DFT results

| compound | symmetry | case | theory | remark | result |
|---|---|---|---|---|---|
| RbUF6 | R-3, No. 148 | - | SevenNet-0 (machine-learned potential) | - | lowest optical phonon at the zone centre (negative if imaginary) 52.99 cm⁻¹ |
| SrMnNiGe2 | F222 | F222 order | SOGGA | doubtful: it includes the strain energy of another functional's geometry | energy relative to the I-4m2 order 33.65 meV/atom |
| CsAgC2 | P42/mmc, No. 131 | - | hybrid DFT (HSE06) | - | computed band gap 3.58 eV |
| Sc2C (discandium carbide) | P-3m1, No. 164 | biaxially strained by -2.25% in the (0001) plane | DFT (r2SCAN) | - | lattice constant a 3.248 Å; lattice constant c 5.684 Å; density 3.259 g/cm³; mean distance to the nearest neighbour 2.251 Å; shortest distance from Sc to its first shell of neighbours 2.251 Å; longest distance from Sc to its first shell of neighbours 2.251 Å |